DFT results

[RPBE//rev-vdW-DF2] reaction 56/9 Al3Sc(s) + Sc(Me-amd)Cp2(g) → 14/3 Al4C3(s) + 47/9 ScH2(s) + 2 ScN(s) + 77/18 H2(g), Me-amd: N,N'-dimethylacetamidinate (remark: this method missed its lab check, putting depositions too far uphill): ΔE_rxn (electronic) = -3.13 eV, reaction Gibbs energy at 200 °C with all gaseous species at partial pressures of 1 bar = -5.57 eV, reaction Gibbs energy at 300 °C with all gaseous species at partial pressures of 1 bar = -5.62 eV, reaction Gibbs energy at 400 °C with all gaseous species at partial pressures of 1 bar = -5.68 eV